Crystal; Functional; Remark; Transition-state C–Si bond length for the bond being broken [Å]; ν_imag of the transition state (magnitude, slab frozen) [cm^-1]; Total net Bader charge of the adsorbed species in the TS geometry [e]; ZPE correction to the forward barrier [eV]
SiBrCH3* → CH3* + SiBr* on Si-terminated C54-TiSi2(111); rev-vdW-DF2; -; 2.34; 204; -0.52; -0.05
the reaction SiHCH3* → CH3* + SiH* on Si-terminated MnP-type RhSi(011) (axes b < a < c); rev-vdW-DF2; -; 2.21; 212; 0.27; -0.04
surface reaction SiF2CH3(ad) → CH3(ad) + SiF2(ad) on Si-terminated MoSi2(10-11) (hexagonal phase); rev-vdW-DF2; -; 2.08; 179; -0.36; -0.04
the reaction cyclo[C(CH2CH3)(SiH)CHCHCHCH]* → (EtCp)* + SiH* on Ni/Si-terminated NiSi(111); rev-vdW-DF2; -; 2.72; 109; -0.80; -0.05
SiI2CH2CHCH2* → CH2CHCH2* + SiI2* on Ni-terminated δ-Ni2Si(100) (b < a < c); rev-vdW-DF2; -; 2.38; 76; -0.02; -0.04
reaction SiCH2CHCH2(a) → CH2CHCH2(a) + Si(a) on CoSi2(111) (Si termination); rev-vdW-DF2; -; 2.56; 87; -0.23; -0.04
reaction SiCH2CHCH2(a) → CH2CHCH2(a) + Si(a) on NiSi2(111) (Si termination); rev-vdW-DF2; -; 2.04; 17; -0.22; -0.04
decomposition of surface-bound SiClCH3 to surface-bound CH3 and SiCl on silicon-terminated TaSi2(10-12); rev-vdW-DF2; a lower path, on which other bonds change too, may exist; 2.29; 288; -0.48; -0.05